Calculations on CH<sub>3</sub>CH(CH<sub>3</sub>)NC(CH<sub>3</sub>)NC(CH<sub>3</sub>)CH<sub>3</sub>* dissociation to CH<sub>3</sub>CH(CH<sub>3</sub>)NC(CH<sub>3</sub>)NC(CH<sub>2</sub>)CH<sub>3</sub>* + H* at the (111) surface of copper with rev-vdW-DF2 (remark: not checked against measurements) yield an energy of reaction with all species adsorbed separately of -0.16 eV.